Simulation summary

At the r2SCAN level, the thulium tantalum boride TmTaB4 (P6/mmm, #191) shows an average interband ε_2 from 800 to 2500 nm of 25.1, a mean absorption cross section per unit volume of a small sphere in water at wavelengths from 700 to 1350 nm of 4.9 μm² per μm³ and a mean absorption cross section per unit volume of a small sphere in water at wavelengths from 400 to 700 nm of 13.7 μm² per μm³.